Simulation summary

GaN containing 10^18 Mg atoms/cm³, grown at 700 °C and anion richness 1 (0 = anion-poor, 1 = anion-rich) by r²SCAN → EF at 300 K 0.171 eV, acceptor depth 0.218 eV
ZnO, doped with 10^18 cm⁻³ Li, grown at 1100 °C with anion share 0.3 by r²SCAN → EF at 300 K 1.16 eV, acceptor depth 0.234 eV, log10(compensating charge concentration [cm^-3]) 17.93, supersaturation of the dopant -0.596 eV